First-principles data

crystal & space group & case & functional & remark & result \\
\hline
tetragonal Nb$_4$VRu(110) slab & P4/mmm, No. 123 & 11.2 Å thick & PBEsol & - & work function φ 4.43 eV \\
triclinic Co$_4$Pd$_3$Pt$_3$Ni$_2$ & P1, No. 1 & - & PBEsol & - & E$_{form}$ 0.01 eV per atom \\
monoclinic PbC$_2$N$_2$S$_2$ & C2/c, No. 15 & neutral N vacancy, relative to the pure elements, supercell of 28 atoms & SevenNet-l3i5 (machine-learned potential) & - & formation energy E$_f$ 2.44 eV \\
Zr5TiZn6 & Cmmm & neutral Zr vacancy (site 3 of 3), 36-atom cell & r²SCAN & - & near-Fermi-level density of states (DOS, window half-width ≈ 0.4 eV) 0.682 states/eV per atom \\
rhombohedral AcCd$_2$BiO$_6$ & R3, No. 146 & Ga on the Cd site (site 2 of 2), sublattice concentration 1/6 & HSE06 & doubtful: it includes the strain energy of another functional's geometry & substitution energy E$_{sub}$ -1.64 eV \\
triclinic Sc$_2$Mo$_2$BC$_2$ & P1, No. 1 & - & PET-OMAD-S (machine-learned potential) & - & G$_{VRH}$ 100.0 GPa; Hill Young's modulus E$_H$ 245.3 GPa; highest Γ-point phonon frequency of the simulation cell 670.4 cm^-1; energy relative to the composition-weighted average of Sc$_2$Mo$_2$C$_3$ and Sc$_2$Mo$_2$B$_3$ in their C2/m forms 17.64 meV/atom; Hill-averaged Poisson ratio 0.226; longitudinal sound speed in the polycrystalline material 7.000 km/s \\
orthorhombic ordered In$_{0.25}$Al$_{0.75}$As & I2$_1$2$_1$2$_1$, No. 24 & neutral Li interstitial, relative to the pure elements, supercell of 32 atoms & optB86b-vdW & doubtful: it includes the strain energy of another functional's geometry & formation energy E$_f$ 0.34 eV \\
tetragonal Ni$_3$Si (trinickel silicide) & I4/mmm, No. 139 & neutral Ni vacancy (site 1 of 3), 32-atom host supercell & r²SCAN & - & near-Fermi-level density of states (DOS, window half-width ≈ 0.4 eV) 0.880 states/eV per atom \\
trigonal ScRu$_3$Sn$_2$(10$\bar{1}$0) slab & P$\bar{3}$m1, No. 164 & 11.7 Å thick & BEEF-vdW & - & work function φ 4.18 eV \\
SC16 gallium monoarsenide & - & P on the As site, sublattice concentration 1/16 & HSE06 & - & theoretical HOMO-LUMO energy gap ΔE$_{HL}$ 0.074 eV \\
monoclinic Pd$_2$AsSe(001) slab & P2$_1$/c, No. 14 & 11.4 Å thick & HSE06 & - & work function φ 5.09 eV \\
Zr2CuGe4 & Cmcm & Si substituting for Ge (site 3 of 4), 12.5% Si & r2SCAN+rVV10 & - & near-Fermi-level density of states (DOS, window half-width ≈ 0.4 eV) 0.275 states/eV per atom \\
hexagonal pentaniobium trisilicide & - & Mn on the Nb site (8-fold site), sublattice concentration 1/20 & r2SCAN+rVV10 & - & near-Fermi-level density of states (DOS, window half-width ≈ 0.4 eV) 0.673 states/eV per atom; spin polarization near the Fermi level 2.50 %; total spin magnetic moment of the cell 2.145 Bohr magnetons; maximum site-projected spin moment 2.981 Bohr magnetons \\
hexagonal Hf$_2$ZnC(10$\bar{1}$0) slab & P6$_3$/mmc, No. 194 & 11.2 Å thick & HSE06 & - & theoretical bandgap 0.00 eV \\
tetragonal TiFe$_2$Al$_5$ & I4/mmm, No. 139 & Cd on the Al site (13-fold site), sublattice concentration 1/20 & HSE06 & doubtful: the cells may differ in a second way, such as a distortion that only some of them made, so their differences needn't come from the stated change & substitution energy E$_{sub}$ 0.73 eV \\
cubic Y$_6$In$_2$N & Fm$\bar{3}$m, No. 225 & - & HSE06 & doubtful: it includes the strain energy of another functional's geometry & E$_{form}$ -0.74 eV per atom \\